An In atom (bonded to 6 O at 2.09 to 2.43 Å) in amorphous 1:3:2 indium-gallium-zinc oxide (quenched sample no. 2, free of defects) was studied in r2SCAN with semicore states (remark: such values missed their lab check, which had only other elements; a learned potential made the glass), where its nuclear quadrupole interaction constant C_Q(¹¹⁵In) equals -212 MHz.
Within DFT-HSE06, a boron interstitial defect in monoclinic hafnium oxide [P2_1/c, monoclinic] (total spin moment of 0 μB in the +1 charge state and 1 μB in the 0 charge state) (remark: one charge is never the lowest (negative U); such energies were too low in their lab check) is found to have a vertical photoionisation energy for electron release from charge state 0 of 2.11 eV.
the gas-phase dissociation WOCl4(OMe2) → WOCl4 + Me2O was studied in r2SCAN-D4//ωB97X-D3(BJ) (remark: not checked against measurements), where its bond cleavage energy at 0 K equals 0.66 eV.
Within r2SCAN+rVV10, InSe monolayer, free-standing, with one top-side Se point vacancy and one Ir atom (binding site reached from above the sheet) is found to have a q_Bader(Ir) of -0.61 e, a Hirshfeld moment on Ir of 0.90 Bohr magnetons, a total spin moment of the cell of 1 Bohr magnetons and a closest Ir–In distance of 2.59 Å.
an AbbA CbA-stacked antiparallel heterobilayer of SnSe2 on GaSe (stacking written from the bottom layer up, anion sites capitalized, lattice mismatch fully accommodated by strain) was studied in rev-vdW-DF2 (remark: not checked against measurements), where its VBM relative to the vacuum level above equals -5.885 eV and its CB edge position vs. top vacuum level equals -5.415 eV.
The reaction N-H* + AlMe2(OiPr) → N-AlMe(OiPr)* + CH4 (first ligand exchange) on β-Si3N4(0001) with 6.0 NH2 and 6.0 NH per nm² (1.50 nm² cell) was studied in ωB97M-V//r2SCAN+rVV10 (remark: not checked against measurements), where its binding energy before reaction (negative if bound) equals -1.83 eV, its E_rxn (separated products vs. separated reactants) equals -1.48 eV, its E(separated products, best site found) − E(separated reactants) equals -2.35 eV, its reaction energy excluding product desorption (separated reactants to adsorbed products) equals -1.69 eV and its desorption energy E_des (gaseous product) equals 0.21 eV.
PtCl2(CO) + HI → PtHCl2I(CO) (gas phase, oxidative addition) was studied in transition-state theory with Eckart tunneling on ωB97M-V//ωB97X-D3(BJ) (remark: this method missed its lab check on rates; overstated, as the saddle lies below the reactants; may be far slower at low pressure), where its log10 of the high-pressure-limit rate constant (cm³ molecule⁻¹ s⁻¹) at 100 °C equals -9.9, its log10 of the high-pressure-limit rate constant (cm³ molecule⁻¹ s⁻¹) at 200 °C equals -10.4, its log10 of the high-pressure-limit rate constant (cm³ molecule⁻¹ s⁻¹) at 300 °C equals -10.8 and its log10 of the high-pressure-limit rate constant (cm³ molecule⁻¹ s⁻¹) at 400 °C equals -11.1.
In(NMe2)3 adsorbed on bare amorphous InGaZnO4 (molecularly adsorbed at 0.86 per nm²) was studied in r2SCAN+rVV10 (remark: one small patch, and a learned potential made the glass), where its surface preparation energy (distortion to the adsorption geometry) equals 1.55 eV, its E_def(adsorbate) equals 1.99 eV, its interaction energy of the strained adsorbate and surface in the distortion/interaction analysis equals -8.30 eV and its non-local dispersion part of the adsorption energy equals -0.95 eV.
Tetrakis(dimethylamido)hafnium adsorbed on a full inhibitor layer of diethyl sulfide (bound by Et2S → C4H9S* + ½ H2; 2.7 per nm²) on bare Cu(111) slab (supercell area 1.48 nm², p_gas = 10 Pa) was studied in transition-state theory on r2SCAN+rVV10 (remark: not checked against measurements; with estimated vibrations), where its lg θ_eq for molecular adsorption at 250 °C, with no reactions considered equals -8.8.
Within ωB97M-V//ωB97X-D3(BJ), gaseous Hf(OEt)3⁻ (anion of: triethoxohafnium) is found to have a spin degeneracy of the electronic ground state of 1.
A Si atom (bonded to 3 C and Cl) of intact adsorbed SiMe3Cl on Mo(110) (clean surface) (areal coverage of 0.89 per square nanometer) was studied in r2SCAN ΔSCF on r2SCAN+rVV10 geometries (remark: not checked against measurements; at best metastable, as a reacted form is lower), where its work-function-corrected Si 2p3/2 BE shift (adsorbate-free surface Φ added) relative to Si bonded to 3 C and Cl in gas-phase TMSCl equals -0.71 eV, its initial-state part of the Si 2p3/2 shift (relative to Si bonded to 3 C and Cl in gaseous SiMe3Cl, after adding the adsorbate-free surface's work function) equals 1.36 eV and its final-state (screening) part of the Si 2p3/2 shift (relative to Si bonded to 3 C and Cl in gaseous SiMe3Cl, after adding the adsorbate-free surface's work function) equals -2.07 eV.
Within DFT (LDA), ZrO2 (polar orthorhombic Pca2₁) doped with La on 12.5% of the cation sublattice and charge-balanced by vacancies on 3.12% of O sites (one Zr28La4O62 quasi-random supercell as a single-domain (001) film, equibiaxial strain of +2%, Voigt axes set with 1 on the long axis and 3 on the polarization vector counted from the fluorite structure) (remark: not checked against measurements; the polar phase is strongly distorted) is found to have a stiffness tensor element c44 of 62 GPa, a stiffness tensor element c55 of 49 GPa and a stiffness tensor element c66 of 66 GPa.
Within RPBE on rescaled r2SCAN geometries, a freestanding 3.02-nm-thick (0001)-oriented thin film of hexagonal molybdenum phosphide [P-6m2, hexagonal] (19 atomic planes thick, phosphorus outermost on each side) is found to have an electronic density of states at the Fermi energy, N(E_F) of 0.492 states/(eV atom).
the transition state of the gas-phase reaction Hf(CH3)2Cp2 + cyclo[NHSiH2NHSiH2] → Hf(cyclo[NSiH2NHSiH2])(CH3)2Cp + CpH (singlet path; second reactant: a molecular model of a silazane ring of two Si; surface modeled: silicon nitride) was studied in ωB97X-D3(BJ), where its breaking Hf–C bond length equals 2.74 Å, its order of the breaking hafnium-carbon bond from Mayer analysis equals 0.59, its breaking H–N bond length equals 1.42 Å, its order of the breaking hydrogen-nitrogen bond from Mayer analysis equals 0.27, its bond-forming Hf···N distance equals 2.17 Å and its Mayer bond order of the incipient Hf···N bond equals 0.65.
EtCp–SiH2 bond scission in adsorbed cyclo[C(CH2CH3)(SiH2)CHCHCHCH] on Ni/Si-terminated NiSi(111) (both fragments adsorbed) was studied in rev-vdW-DF2 (remark: a lower path, on which other bonds change too, may exist), where its TS C···Si distance (bond cleavage) equals 2.47 Å, its magnitude of the imaginary vibrational wavenumber at the saddle point, slab kept rigid equals 53 1/cm, its net atomic Bader charges summed over the adsorbate in the transition state equals -0.17 e and its ΔE_ZPE‡ for the forward reaction equals -0.01 eV.
A Si atom (in a molecule with no bond to the surface; bonded to 4 O) of intact adsorbed Si(OEt)4 on hydroxylated α-cristobalite SiO2(101) (single silanols, 4.9 OH/nm²) (areal coverage of 0.61 per square nanometer) was studied in r2SCAN ΔSCF on r2SCAN+rVV10 geometries (remark: its lab check passed, but had no case like this), where its Si 2p3/2 BE (vs. E_vac of the adsorbate-free surface, one-point calibration to experiment) equals 108.39 eV, its Si 2p3/2 binding energy shift relative to the substrate peak equals -0.26 eV, its initial-state contribution to the substrate-referenced silicon 2p3/2 binding-energy shift equals -0.19 eV and its screening component of the substrate-referenced silicon 2p3/2 binding-energy shift equals -0.07 eV.